Calculated properties

Q: What does transition-state theory on ωB97M-V//r²SCAN+rVV10 give for bis(2,4-dimethylpentadienyl)ruthenium adsorbed on amorphous SiO2 with 4.1 OH per 100 Å² of surface (1.45 nm² periodic slab, gas held at 10 Pa) (remark: not checked against measurements; one patch of a glass that a learned potential made; the slab has a lower form)?
A: The base-10 logarithm of the equilibrium fractional coverage of the intact adsorbate at 250 °C, without reactions is -1.7.